First-principles data

[rev-vdW-DF2] adlayer of dmap on Al/Ni-terminated NiAl(110), 1.64 nm² cell, dmap: 1-dimethylamino-2-propoxide (remark: the surface itself rearranges; at best metastable in rev-vdW-DF2; a forced packing, past saturation): work function for an areal density of 4.9 adsorbates per nm² = 3.30 eV, q_Bader per adsorbate (average, 4.9 nm⁻²) = -0.87 e
[LAK on r2SCAN geometries] a-InGaZnO (In:Ga:Zn = 1:2:1), Ga atom (bonded to 4 O; 3.83 Å from the defect) at an O vacancy (charge +2; the missing O was bonded to 2 In and 1 Ga; nearest metals Ga at 2.0 Å, In at 2.0 Å, In at 2.9 Å, In at 3.4 Å and Ga at 3.5 Å) (remark: such values missed their lab check; a learned potential made the glass; includes a lasting rearrangement of the glass): NQCC C_Q for Ga-71 = -12.6 MHz